Calculated properties

crystal	space group	system	functional	remark	result
CdTe	F-43m	nitrogen on the tellurium sublattice at the Te-core 30° Shockley partial dislocation, Burgers vector 1/6⟨112⟩ on the (111) glide plane, line ∥ ⟨110⟩, lowest core energy found, defect spacing 18.5 Å along the line	DFT-r2SCAN	this method missed its lab check in Si; includes the potential of a charged line, which depends on the cell	E_b to the dislocation, attraction positive, E_F − E_VBM = 57% of E_g, q = +1 at the core and -1 in the bulk 0.21 eV; defect–dislocation interaction energy at defect charge q = -1, with attraction counted as positive -0.11 eV
Si	Fd-3m	Hf replacing Si at a full screw dislocation, Burgers vector 1/2⟨110⟩, line along ⟨110⟩, core structure: glide set, reconstructed with a double period, one defect per 15.4 Å of line	DFT-r2SCAN	this method missed its lab check	defect–dislocation interaction energy at defect charge q = 0, with attraction counted as positive 1.69 eV
GaAs	F-43m	Te_As at the As core of the Frank partial bounding an intrinsic stacking fault, b = 1/3⟨111⟩, line direction ⟨110⟩, stacking fault on (111), lowest-energy core structure found, one defect per 16.0 Å of dislocation line	dielectric-dependent r2SCAN hybrid on r2SCAN geometries	the same calculation in r2SCAN missed its lab check in Si; includes the potential of a charged line, which depends on the cell	defect–dislocation interaction energy at defect charge q = +1, with attraction counted as positive 0.65 eV
ZnS	F-43m	phosphorus on the sulfur sublattice at the S-core 30° Shockley partial dislocation, Burgers vector 1/6⟨112⟩, line along ⟨110⟩, glide plane (111), core structure: glide set, unreconstructed, one defect per 15.2 Å of line	dielectric-dependent r2SCAN hybrid on r2SCAN geometries	the same calculation in r2SCAN missed its lab check in Si; includes the potential of a charged line, which depends on the cell	binding energy to the dislocation (positive = attractive) for a mid-gap Fermi level, charge state +1 at the core and -1 in the bulk 0.95 eV
GaN	P6_3mc	Ti substituting for Ga at a mixed (a+c) threading dislocation, Burgers vector b = 1/3⟨11-23⟩, ξ ∥ [0001], glide plane (1-100), most stable core structure found, defect spacing of 10.4 Å along the dislocation line	dielectric-dependent r2SCAN hybrid on r2SCAN geometries	the same calculation in r2SCAN missed its lab check in Si; may not be converged with the cell's size	defect–dislocation interaction energy at defect charge q = +1, with attraction counted as positive 1.15 eV
C	Fd-3m	Si replacing C at the 90° Lomer dislocation, Burgers vector 1/2⟨110⟩, line along ⟨110⟩, glide plane (001), core structure: 5/7 ring, one defect per 10.1 Å of line	HSE06 on r2SCAN geometries	the same calculation in r2SCAN missed its lab check in Si; the crystal between the cell's cores is strongly sheared	defect–dislocation binding energy at E_F = E_V + 0.03 eV, positive for attraction 4.52 eV; defect–dislocation binding energy at E_F = E_V + 4.49 eV, positive for attraction 4.52 eV
W	Im-3m	V replacing W at a ⟨100⟩ dislocation of edge character, ⟨100⟩(011) slip system, dislocation line along ⟨011⟩, one defect every 8.9 Å along the dislocation	RPBE on PBEsol geometries	the same calculation in r2SCAN missed its lab check	defect–dislocation interaction energy, with attraction counted as positive 0.55 eV
AlSb	F-43m	H_i at the 30° Sb-core Shockley partial, Burgers vector 1/6⟨112⟩, line along ⟨110⟩, glide plane (111), core structure: glide set, with its core atoms paired along the line, one defect per 17.5 Å of line	dielectric-dependent r2SCAN hybrid on r2SCAN geometries	the same calculation in r2SCAN missed its lab check in Si; the core shifts or is rebuilt, so it depends on the defects' spacing; includes the potential of a charged line, which depends on the cell	defect–dislocation interaction energy at defect charge q = -1, with attraction counted as positive 0.96 eV